DFT results

r2SCAN+rVV10 predicts that RbAuO (I4/mmm, #139) has a shear modulus of 14 GPa and an E-modulus of 36 GPa. PBE predicts that Sc3SnB (Pm-3m, #221) has a shear modulus of 69 GPa and an E-modulus of 162 GPa. r2SCAN+rVV10 predicts that KMgAlWO6 (P312, #149) has a shear modulus of 34.2 GPa and an E-modulus of 87.8 GPa. r²SCAN gives GdFeNi4Si3 (P4/mmm) a shear modulus of 87 GPa and an E-modulus of 222 GPa.